Computed values

interstitial hydrogen close to the interface between Al2O3 and Al0.25Ga0.75N(0001) (5.0 Å into the amorphous Al2O3 from interface 1, the Ga face, (0001), of Al0.25Ga0.75N against Al2O3, bonded to 1 O at charge +1, bonded to 2 Al at charge -1, Fermi level at the VBM of Al0.25Ga0.75N, against H2 molecules) was studied in DFT-HSE06 (remark: one site in one model; not checked against measurements), where its formation energy (q = +1) equals -2.57 eV. Within r2SCAN+rVV10//rev-vdW-DF2, CHCHCH on the Al/Co-terminated (110) surface of CoAl (remark: the same calculation in rev-vdW-DF2 missed its lab check; the slab's lower magnetic state isn't used) is found to have a formation energy referenced to gas-phase CH4 and H2 of 3.34 eV. the molecular N2 interstitial defect in low-density a-InGaZnO4 (5.24 g/cc) (adjacent to a void, where the 0 charge state is an intact N2 molecule with one N coordinated to no cation and the other to In at 2.61 Å, E_F at the conduction band edge, with respect to gaseous N2) was studied in DD-PBE0 (remark: a learned potential made the glass; not checked against measurements; without dispersion; one site in one model), where its defect formation energy, q = 0 equals 0.18 eV. CH2* on CH3-precovered Ru(0001), 6.9 CH3 nm⁻² (supercell area of 1.02 nm²) was studied in RPBE//rev-vdW-DF2 (remark: the same calculation in rev-vdW-DF2 missed its lab check on clean surfaces), where its formation energy referenced to gas-phase CH4 and H2 equals 1.71 eV and its change in adsorbate binding energy from the clean surface (positive = weakened, negative = strengthened) equals 0.77 eV.